Calculations on orthorhombic ScHf₄Ti [#38] with PET-OMAD-S (machine-learned potential) yield a polycrystalline shear modulus in the Voigt-Reuss-Hill approximation of 36.06 GPa, an E_Hill of 95.19 GPa, a highest Γ-point phonon frequency of the simulation cell of 202.1 cm^-1, an enthalpy of mixing ΔH_mix from the P6̄2m end members ScTi₅ and ScHf₅ of 18.13 meV/atom, a Voigt-Reuss-Hill Poisson ratio ν_VRH of 0.320 and a longitudinal acoustic velocity (polycrystalline average) of 3.580 km/s.
With SevenNet-0 (machine-learned potential), we obtain for NiPt3Al8 [Pm-3m] a polycrystalline shear modulus in the Voigt-Reuss-Hill approximation of 21.42 GPa, an E_Hill of 60.35 GPa, a highest Γ-point phonon frequency of the simulation cell of 293.1 cm^-1, an enthalpy of mixing ΔH_mix from the Fm3̄m end members PtAl₂ and NiAl₂ of 21.10 meV/atom, a Voigt-Reuss-Hill Poisson ratio ν_VRH of 0.409 and a longitudinal acoustic velocity (polycrystalline average) of 4.456 km/s.
Calculations on BaAu2Ga2 [I4/mmm] with SevenNet-0 (machine-learned potential) yield a polycrystalline shear modulus in the Voigt-Reuss-Hill approximation of 13.76 GPa, an E_Hill of 38.29 GPa, a C11 of 74.78 GPa, a C12 of 46.48 GPa, a C13 of 52.61 GPa and a C33 of 76.04 GPa.
Calculations on trigonal Cu₂Pt₃ [#164] with MACE-MPA-0 (machine-learned potential) yield a polycrystalline shear modulus in the Voigt-Reuss-Hill approximation of 19.68 GPa, an E_Hill of 56.68 GPa, a C11 of 196.8 GPa, a C12 of 173.5 GPa, a C13 of 99.12 GPa and a C33 of 273.3 GPa.
With DFT-PBEsol, we obtain for Ba3SiSe2S2O [Cm] a polycrystalline shear modulus in the Voigt-Reuss-Hill approximation of 16.56 GPa, an E_Hill of 43.32 GPa, a highest Γ-point phonon frequency of the simulation cell of 849.1 cm^-1, an enthalpy of mixing ΔH_mix from the R3m end members Ba₃SiS₄O and Ba₃SiSe₄O of -4.196 meV/atom, a Voigt-Reuss-Hill Poisson ratio ν_VRH of 0.308 and a longitudinal acoustic velocity (polycrystalline average) of 3.670 km/s.
Calculations on orthorhombic CdHg₂ZnTe₄ [#38] with MACE-MPA-0 (machine-learned potential) yield a polycrystalline shear modulus in the Voigt-Reuss-Hill approximation of 14.45 GPa, an E_Hill of 38.26 GPa, a Voigt-Reuss-Hill Poisson ratio ν_VRH of 0.324, a longitudinal acoustic velocity (polycrystalline average) of 2.933 km/s, a S-wave velocity of the polycrystalline material of 1.498 km/s and a Debye temperature Θ_D from the average sound velocity of 152.6 K.
With PET-OMAD-S (machine-learned potential), we obtain for monoclinic Mg₂Cd₂HgSeTe₄ [#8] a polycrystalline shear modulus in the Voigt-Reuss-Hill approximation of 12.01 GPa, an E_Hill of 32.67 GPa, a highest Γ-point phonon frequency of the simulation cell of 273.2 cm^-1, an enthalpy of mixing ΔH_mix from the Imm2 end members Cd₄HgSeTe₄ and Mg₄HgSeTe₄ of 2.525 meV/atom, a Voigt-Reuss-Hill Poisson ratio ν_VRH of 0.361 and a longitudinal acoustic velocity (polycrystalline average) of 3.190 km/s.
With PET-MAD-S 1.6 (machine-learned potential), we obtain for tetragonal MgGa₂GeN₄ [#121] a polycrystalline shear modulus in the Voigt-Reuss-Hill approximation of 102.3 GPa, an E_Hill of 256.8 GPa, a C11 of 259.2 GPa, a C12 of 127.2 GPa, a C13 of 139.5 GPa and a C33 of 240.4 GPa.
Calculations on orthorhombic Zr₂AuCu [#65] with PET-OMat-S (machine-learned potential) yield a polycrystalline shear modulus in the Voigt-Reuss-Hill approximation of 36.11 GPa, an E_Hill of 98.25 GPa, a Voigt-Reuss-Hill Poisson ratio ν_VRH of 0.360, a longitudinal acoustic velocity (polycrystalline average) of 4.107 km/s, a S-wave velocity of the polycrystalline material of 1.919 km/s and a Debye temperature Θ_D from the average sound velocity of 242.1 K.
Calculations on Ba3SiSe3SO [Cm] with MACE-MPA-0 (machine-learned potential) yield a polycrystalline shear modulus in the Voigt-Reuss-Hill approximation of 14.79 GPa, an E_Hill of 38.47 GPa, a highest Γ-point phonon frequency of the simulation cell of 849.8 cm^-1, an enthalpy of mixing ΔH_mix from the R3m end members Ba₃SiS₄O and Ba₃SiSe₄O of -1.963 meV/atom, a Voigt-Reuss-Hill Poisson ratio ν_VRH of 0.301 and a longitudinal acoustic velocity (polycrystalline average) of 3.439 km/s.
Calculations on Ga2TeS [P63mc] with PBEsol+D3(BJ) yield a polycrystalline shear modulus in the Voigt-Reuss-Hill approximation of 22.36 GPa, an E_Hill of 56.50 GPa, a C11 of 91.26 GPa, a C12 of 25.75 GPa and a C13 of 17.97 GPa.
With MACE-MPA-0 (machine-learned potential), we obtain for Ti2MoAl5 [Pmm2] a polycrystalline shear modulus in the Voigt-Reuss-Hill approximation of 65.59 GPa, an E_Hill of 170.6 GPa, a Voigt-Reuss-Hill Poisson ratio ν_VRH of 0.300, a longitudinal acoustic velocity (polycrystalline average) of 7.279 km/s, a S-wave velocity of the polycrystalline material of 3.890 km/s and a Debye temperature Θ_D from the average sound velocity of 517.3 K.
With PET-OMAD-S+D3(BJ) (machine-learned potential), we obtain for trigonal LuAlWO₆ [#149] a polycrystalline shear modulus in the Voigt-Reuss-Hill approximation of 54.25 GPa, an E_Hill of 142.8 GPa, a C11 of 244.9 GPa, a C12 of 125.0 GPa, a C13 of 66.19 GPa and a C33 of 186.6 GPa.
With PET-OMAD-S (machine-learned potential), we obtain for tetragonal MgCu₂SnTe₄ [#121] a polycrystalline shear modulus in the Voigt-Reuss-Hill approximation of 15.94 GPa, an E_Hill of 42.88 GPa, a C11 of 58.39 GPa, a C12 of 40.48 GPa, a C13 of 39.33 GPa and a C33 of 60.80 GPa.
With PET-OMat-S (machine-learned potential), we obtain for rhombohedral PtPdCoNi₃ [#160] a polycrystalline shear modulus in the Voigt-Reuss-Hill approximation of 66.92 GPa, an E_Hill of 178.7 GPa, a highest Γ-point phonon frequency of the simulation cell of 381.9 cm^-1, a Voigt-Reuss-Hill Poisson ratio ν_VRH of 0.335, a longitudinal acoustic velocity (polycrystalline average) of 4.758 km/s and a S-wave velocity of the polycrystalline material of 2.369 km/s.
Calculations on tetragonal TaZn₂Sb [#119] with MACE-MPA-0 (machine-learned potential) yield a polycrystalline shear modulus in the Voigt-Reuss-Hill approximation of 56.94 GPa, an E_Hill of 150.6 GPa, a C11 of 189.9 GPa, a C12 of 156.2 GPa, a C13 of 86.25 GPa and a C33 of 234.6 GPa.
Calculations on monoclinic Ag₂TiS₃ [#9] with PET-OMAD-S (machine-learned potential) yield a polycrystalline shear modulus in the Voigt-Reuss-Hill approximation of 9.63 GPa, an E_Hill of 26.47 GPa, a highest Γ-point phonon frequency of the simulation cell of 432.3 cm^-1, a Voigt-Reuss-Hill Poisson ratio ν_VRH of 0.374, a longitudinal acoustic velocity (polycrystalline average) of 3.211 km/s and a S-wave velocity of the polycrystalline material of 1.438 km/s.
Calculations on trigonal Ca₃Ag₂ [#164] with PET-MAD-S 1.6 (machine-learned potential) yield a polycrystalline shear modulus in the Voigt-Reuss-Hill approximation of 13.96 GPa, an E_Hill of 36.61 GPa, a C11 of 48.48 GPa, a C12 of 24.58 GPa, a C13 of 23.80 GPa and a C33 of 49.94 GPa.
With SevenNet-0 (machine-learned potential), we obtain for cubic La₄As [#221] a polycrystalline shear modulus in the Voigt-Reuss-Hill approximation of 9.68 GPa, an E_Hill of 26.78 GPa, a C11 of 74.19 GPa, a C12 of 19.85 GPa, a C44 of 4.02 GPa and a Voigt-Reuss-Hill Poisson ratio ν_VRH of 0.382.
Calculations on ZnHg3Se2STe [Pm] with Stillinger-Weber (force field) yield a polycrystalline shear modulus in the Voigt-Reuss-Hill approximation of 20.90 GPa, an E_Hill of 55.93 GPa, a highest Γ-point phonon frequency of the simulation cell of 393.1 cm^-1, an enthalpy of mixing ΔH_mix from the Pm end members Hg₄Se₂STe and Zn₄Se₂STe of 4.837 meV/atom, a Voigt-Reuss-Hill Poisson ratio ν_VRH of 0.338 and a longitudinal acoustic velocity (polycrystalline average) of 3.372 km/s.
Calculations on ScCu5 [F-43m] with MACE-MPA-0 (machine-learned potential) yield a polycrystalline shear modulus in the Voigt-Reuss-Hill approximation of 49.30 GPa, an E_Hill of 129.1 GPa, a C11 of 165.7 GPa, a C12 of 86.45 GPa, a C44 of 57.06 GPa and a Voigt-Reuss-Hill Poisson ratio ν_VRH of 0.309.
With DFT (LDA), we obtain for hexagonal InScO₃ [#194] (in the InGaO₃ lattice) a polycrystalline shear modulus in the Voigt-Reuss-Hill approximation of 65.33 GPa, an E_Hill of 181.2 GPa, a C11 of 384.1 GPa, a C12 of 291.4 GPa and a C13 of 175.7 GPa.
Calculations on rhombohedral Sr₂PdZn [#160] with MACE-MPA-0 (machine-learned potential) yield a polycrystalline shear modulus in the Voigt-Reuss-Hill approximation of 10.26 GPa, an E_Hill of 26.76 GPa, a C11 of 48.56 GPa, a C12 of 25.25 GPa, a C13 of 10.38 GPa and a C33 of 28.90 GPa.
With PET-OMat-S (machine-learned potential), we obtain for trigonal In₃AlN₃Sb [#156] a polycrystalline shear modulus in the Voigt-Reuss-Hill approximation of 28.15 GPa, an E_Hill of 75.71 GPa, a C11 of 118.4 GPa, a C12 of 68.41 GPa, a C13 of 56.75 GPa and a C33 of 131.3 GPa.
Calculations on MgY3O [Pm-3m] with MACE-MPA-0 (machine-learned potential) yield a polycrystalline shear modulus in the Voigt-Reuss-Hill approximation of 41.86 GPa, an E_Hill of 105.4 GPa, a C11 of 112.4 GPa, a C12 of 53.00 GPa, a C44 of 52.70 GPa and a Voigt-Reuss-Hill Poisson ratio ν_VRH of 0.259.
Calculations on cubic Mg₂Pt₆B [#225] with PET-MAD-S 1.6 (machine-learned potential) yield a polycrystalline shear modulus in the Voigt-Reuss-Hill approximation of 66.23 GPa, an E_Hill of 176.2 GPa, a C11 of 273.2 GPa, a C12 of 123.2 GPa, a C44 of 60.95 GPa and a Voigt-Reuss-Hill Poisson ratio ν_VRH of 0.330.
With MACE-MPA-0 (machine-learned potential), we obtain for orthorhombic HfV₂O [#65] (remark: doubtful: the cell is unstable against strain in DFT) a polycrystalline shear modulus in the Voigt-Reuss-Hill approximation of 59.15 GPa, an E_Hill of 156.3 GPa, a Voigt-Reuss-Hill Poisson ratio ν_VRH of 0.321, a longitudinal acoustic velocity (polycrystalline average) of 5.168 km/s, a S-wave velocity of the polycrystalline material of 2.652 km/s and a Debye temperature Θ_D from the average sound velocity of 361.6 K.
Calculations on tetragonal TiTaV₂Ge₂ [#99] with SevenNet-0 (machine-learned potential) yield a polycrystalline shear modulus in the Voigt-Reuss-Hill approximation of 26.00 GPa, an E_Hill of 73.98 GPa, a C11 of 163.3 GPa, a C12 of 160.2 GPa, a C13 of 136.9 GPa and a C33 of 252.0 GPa.
Calculations on tetragonal CuPt₂Zn [#119] with PET-OMat-S (machine-learned potential) yield a polycrystalline shear modulus in the Voigt-Reuss-Hill approximation of 36.57 GPa, an E_Hill of 102.5 GPa, a C11 of 199.5 GPa, a C12 of 158.0 GPa, a C13 of 157.6 GPa and a C33 of 208.8 GPa.
Calculations on monoclinic K₂CaSnO₄ [#10] with MACE-MPA-0+D3(BJ) (machine-learned potential) yield a polycrystalline shear modulus in the Voigt-Reuss-Hill approximation of 46.97 GPa, an E_Hill of 117.6 GPa, a Voigt-Reuss-Hill Poisson ratio ν_VRH of 0.252, a longitudinal acoustic velocity (polycrystalline average) of 5.832 km/s, a S-wave velocity of the polycrystalline material of 3.360 km/s and a Debye temperature Θ_D from the average sound velocity of 450.2 K.
With DFT-PBEsol, we obtain for cubic Au₂S [#224] a polycrystalline shear modulus in the Voigt-Reuss-Hill approximation of 3.42 GPa, an E_Hill of 10.13 GPa, a C11 of 85.40 GPa, a C12 of 79.98 GPa and a C44 of 4.00 GPa.
With PET-OMat-S+D3(BJ) (machine-learned potential), we obtain for monoclinic Cs₄Pt₂S₂TeSe [#8] a polycrystalline shear modulus in the Voigt-Reuss-Hill approximation of 11.75 GPa, an E_Hill of 31.18 GPa, a highest Γ-point phonon frequency of the simulation cell of 303.4 cm^-1, an enthalpy of mixing ΔH_mix from the Imm2 end members Cs₂PtSSe and Cs₂PtSTe of 4.324 meV/atom, a Voigt-Reuss-Hill Poisson ratio ν_VRH of 0.326 and a longitudinal acoustic velocity (polycrystalline average) of 2.697 km/s.